wurtzite GaN with Zn on 16.7% of the cation sites and Si on 16.7% of the cation sites, stress-free, one quasi-random Ga32Zn8Si8N48 cell
functional: r2SCAN
remark: the same calculation in r2SCAN+rVV10 missed its lab check
optical permittivity perpendicular to c: 5.29
optical permittivity along c: 5.46

NiTe (R-3m, No. 166), at the r2SCAN equilibrium geometry
functional: HSE06 + Boltzmann transport with a constant relaxation time
remark: the same calculation in r2SCAN missed its lab check on Hall coefficients for a constant mean free path; without dispersion, so weakly bound layers or chains may lie too far apart
ordinary weak-field Hall coefficient at 295 K (negative if electron-like) (field along a): 1.25 ×10⁻¹⁰ m³/C
ordinary weak-field Hall coefficient at 295 K (negative if electron-like) (field along c): 2.72 ×10⁻¹⁰ m³/C
ordinary weak-field Hall coefficient at 295 K (negative if electron-like) (averaged over directions): 1.74 ×10⁻¹⁰ m³/C

amorphous 5:1:6 indium-gallium-zinc oxide, In atom (neighbours O at 2.11, 2.18, 2.24, 2.25 and 2.29 Å; H at 1.87 Å; nearest metal In at 3.07 Å; 1.87 Å from the defect) at an O vacancy holding two H (charge +2; as one H on metal and a hydroxyl; the missing O was bonded to 3 In; nearest metals In at 2.0 Å, In at 2.3 Å, In at 2.6 Å, In at 2.9 Å and In at 3.3 Å)
functional: r2SCAN
remark: not checked against measurements; a learned potential made the glass; without the cell's charged background, about 0.2 eV higher per unit of positive charge; with the core hole its sign may differ
initial-state In 1s binding-energy shift (relative to its element's mean in the defect-free film): 0.30 eV
initial-state In 1s binding-energy shift (relative to the same atom without the defect): 0.35 eV

amorphous 1:1:2 indium-gallium-zinc oxide, O atom (bonded to 2 In and 1 Ga; 2.91 Å from the defect) at an O vacancy (charge +2; the missing O was bonded to 1 In, 1 Ga and 2 Zn; nearest metals Zn at 2.4 Å, In at 2.4 Å, Zn at 2.6 Å, Ga at 2.8 Å and Ga at 3.6 Å)
functional: HSE06 on r2SCAN geometries
remark: such values missed their lab check; a learned potential made the glass; includes a lasting rearrangement of the glass
quadrupole coupling C_Q of ¹⁷O: -5.36 MHz

amorphous 2:1:3 indium-gallium-zinc oxide, O atom (bonded to 3 Zn; 3.31 Å from the defect) at an O vacancy holding one H (charge -1; as H on metal; the missing O was bonded to 1 In, 2 Ga and 1 Zn; nearest metals Ga at 1.3 Å, In at 1.7 Å, Zn at 2.7 Å, Ga at 3.1 Å and Zn at 3.3 Å)
functional: r2SCAN
remark: such values missed their lab check; a learned potential made the glass; metals trap two of the electrons, and in HSE06 such forms are almost never as stable as charge +1; the sign means little, as η is near 1
quadrupole coupling C_Q of ¹⁷O: 2.21 MHz
field-gradient asymmetry η: 0.97

amorphous MoO3 with 4.1 OH per nm² (a model of molybdenum's native oxide), carrying the product of O-H* + MoO2Cl2 → O-MoO2Cl* + HCl, reaction MoO2Cl* + H2 → MoHOCl(OH)*, surface cell area 1.46 nm², p = 10 Pa
functional: transition-state theory on optB88-vdW//r2SCAN+rVV10
remark: not checked against measurements; one patch of a glass that a learned potential made; the precursor's own reaction is doubtful; the product can fall back, so it assumes a further step that takes 1 s
log10 of the net rate per site in s⁻¹, ignoring competing reactions (150 °C): -15.9
log10 of the net rate per site in s⁻¹, ignoring competing reactions (250 °C): -14.3
log10 of the net rate per site in s⁻¹, ignoring competing reactions (350 °C): -13.7
log10 of the net rate per site in s⁻¹, ignoring competing reactions (450 °C): -13.2

diamond cubic Si (Fd-3m), Al on Si's site next to interstitial Co, charge 0, C3v symmetry, atom: the defect's Al, with 4 Si and 1 Co as neighbours
functional: HSE06 at r2SCAN's lattice
remark: further local modes may be missing
single-atom (Einstein) wavenumber (stiffest axis, with all other atoms held, 64-site cell): 425 cm-1

surface decomposition of Al(CH3)2Cl* to Al(CH3)2* + Cl* on the Al termination of Al3Ti(110)
functional: optB88-vdW//rev-vdW-DF2
remark: the same calculation in rev-vdW-DF2 missed its lab check; only an estimate, as no saddle converged; the top lies below the separated reactants or products
energy of the transition state relative to the gas-phase reactant: -1.06 eV